Computed values

| compound | space group | theory | result |
|---|---|---|---|
| K3HoY2Se6 | C2/m | r2SCAN+rVV10 | volume 28.4 Å³ per atom |
| C26H16CuN4O4 | P-1 | r2SCAN+rVV10 | field gradient Vzz (Cu) -3.92 ×10²¹ V/m²; field gradient's asymmetry (Cu) 0.20; quadrupole coupling size (Cu) 20.9 MHz; highest NQR line (Cu) 10.5 MHz |
| La2YSb3 | P-3m1 | r2SCAN+rVV10 | interband ε2 (0.5 eV) 1.2; interband ε2 (0.75 eV) 9.3; interband ε2 (1 eV) 12; interband ε2 (1.25 eV) 14; interband ε2 (1.5 eV) 12; interband ε2 (2 eV) 10 |
| SrCaMgZn | P4mm | r2SCAN | nearest neighbours (Ca–Zn) 3.17 Å; nearest neighbours (Sr–Zn) 3.39 Å; nearest neighbours (Ca–Mg) 3.43 Å |
| Na3CoPd3O8 | C2/m | r2SCAN+U | distance to the next valence band of its spin 0.15 eV |
| CaPaCl6 | C2/m | r2SCAN+rVV10 | volume 29.7 Å³ per atom |
| C6H28As4N2O20Zn4 | P-1 | r2SCAN+rVV10 | hole mass (at 11° from [1−10]) 9.0 m_e; hole mass (at 22° from [110]) 10 m_e |
| Y2Co2Ga | C2/c | r2SCAN | shear modulus 32.5 GPa; Young's modulus 86.4 GPa; Poisson ratio 0.33; density 6.57 g/cm³; hydrostatic bulk modulus 82.8 GPa; universal anisotropy index 0.27 |